1. V5MoRu4 [P4/mmm]: MACE-MPA-0 (machine-learned potential) E<sub>form</sub> -0.2 eV per atom
2. tetragonal Ti<sub>2</sub>Nb<sub>3</sub>Ru<sub>5</sub> [P4/mmm], at 10 GPa: PBEsol atomic volume 14 Å³/atom
3. tetragonal Ti<sub>8</sub>Ru<sub>3</sub>Ag [P4/mmm]: SCAN+rVV10 density of states within about 0.4 eV of the Fermi energy 0.882 states/eV per atom
4. monoclinic Si<sub>6</sub>H<sub>18</sub>F<sub>2</sub>N<sub>2</sub>Pd [C2/m]: r2SCAN+rVV10+SOC E<sub>form</sub> -0.2 eV per atom
5. hexagonal CoCu [P-6m2], at 2 GPa: LAK (remark: doubtful: it includes the strain energy of another functional's geometry) enthalpy with the P3m1 phase taken as zero 28.66 meV per atom
6. tetragonal NiPt<sub>5</sub>Zn<sub>4</sub> [P4/mmm]: MACE-MPA-0 (machine-learned potential) E<sub>form</sub> -0.5 eV per atom
7. rhombohedral BaZn<sub>2</sub>Si [R3m]: MACE-MPA-0 (machine-learned potential) E<sub>form</sub> -0.2 eV per atom
8. NaCuSe [Cmme], +2% biaxial strain in the (001) plane, other dimensions held: HSE06 calculated energy band gap 2.8 eV
9. NbAgCu4 [F-43m]: MS1 calculated energy band gap 0.0 eV
10. monoclinic FeIr<sub>2</sub> [P2<sub>1</sub>/m]: PBEsol atomic volume 13 Å³/atom
11. monoclinic FeSeO [P2<sub>1</sub>/c], -1.2% biaxial strain in the (100) plane: r2SCAN calculated energy band gap 1.1 eV
12. orthorhombic TiRu<sub>6</sub>Al<sub>5</sub> [Cmmm]: PET-OMat-S (machine-learned potential) G<sub>VRH</sub> 94.82 GPa, Hill Young's modulus E<sub>H</sub> 245.2 GPa, VRH Poisson's ratio 0.293, longitudinal acoustic velocity (polycrystalline average) 6.386 km/s, polycrystalline shear wave velocity 3.457 km/s, Debye temperature from elastic constants 479.2 K
13. tetragonal AgCo<sub>2</sub>GaTe<sub>4</sub> [I-42m]: SevenNet-0 (machine-learned potential) (remark: not the ground state) E<sub>form</sub> -0.1 eV per atom
14. hexagonal PbZnSSe [P6<sub>3</sub>mc]: HSE06 E<sub>form</sub> -0.6 eV per atom
15. alpha-WB [I41/amd]: PBEsol E<sub>form</sub> -0.4 eV per atom; vs experiment: formation enthalpy -71.1 kJ/mol, or -0.368 eV/atom (tetragonal, 298 K)
16. KPrS2 [R-3m], -0.8% biaxial strain in the (0001) plane: vdW-DF2 (remark: doubtful: the cells may be in different spin or electronic states, so their differences needn't come from the stated change) density of states within about 0.2 eV of the Fermi energy 1.082 states/eV per atom, average electron speed at the Fermi level 0.712 10⁵ m/s
17. orthorhombic Ag<sub>3</sub>Au<sub>5</sub>Al<sub>6</sub> [Amm2], at 5 GPa: MVS (remark: doubtful) density of states within about 0.4 eV of the Fermi energy 0.185 states/eV per atom
18. tetragonal ScBiTe [P4/nmm]: HSE06 (remark: without LO-TO splitting) highest Γ-point phonon frequency 201 cm^-1
19. tetragonal CaTaO<sub>3</sub> [I4/mcm]: r2SCAN atomic volume 12 Å³/atom
20. CoLa2PbSrTe2O12 [R3]: r2SCAN50 highest spin moment of any atom 2.818 μB
21. tetragonal Na<sub>2</sub>LiSbTe<sub>4</sub> [I-4]: PBEsol E<sub>form</sub> -0.5 eV per atom
22. trigonal Co<sub>2</sub>Ga<sub>2</sub>Se<sub>5</sub> [P-3m1], on the lattice of Mn2Ga2Se5: LDA (remark: doubtful) spin polarization around the Fermi energy -21.19 %
23. rhombohedral CuIn<sub>2</sub>Bi [R3m], at 3 GPa: PBEsol density of states within about 0.2 eV of the Fermi energy 0.420 states/eV per atom, average electron speed at the Fermi level 9.436 10⁵ m/s
24. ZrTi3Co2Ge2 [Pm]: MS-B86bl E<sub>form</sub> -0.6 eV per atom